| Crystal | Symmetry | Method | Reflectance at 450 nm [%] | Reflectance at 550 nm [%] | Reflectance at 633 nm [%] | Reflectance at 650 nm [%] |
|---|---|---|---|---|---|---|
| La₂MgPd | No. 123 | r²SCAN | 52 | 49 | 52 | 53 |
| AuCu3-type UGe₃ | No. 221 | r²SCAN | 61 | 63 | 64 | 64 |
| ScRuCu₂ | No. 123 | r²SCAN | 59 | 62 | 59 | 59 |
| PtZnGa2 | Cmcm | r²SCAN | 56 | 56 | 56 | 57 |
| BaCaSn3 | Cmce | r²SCAN | 51 | 53 | 51 | 51 |
| In₇Ga₅ | No. 25 | r²SCAN | 91 | 91 | 91 | 91 |
| Ca₂Ru₂Ge₂C | No. 12 | r²SCAN | 47 | 43 | 43 | 43 |
| Ta₅NbMn₄ | No. 123 | r²SCAN | 58 | 57 | 57 | 57 |
| La2Au3Ga4Sn | P-4m2 | r²SCAN | 55 | 56 | 58 | 58 |
| BaPt6B3 | P1 | r²SCAN | 45 | 48 | 51 | 51 |
| Zr₆CO₂ | No. 162 | r²SCAN | 45 | 44 | 47 | 48 |
| Au₈Al₂Ge | No. 12 | r²SCAN | 70 | 74 | 76 | 76 |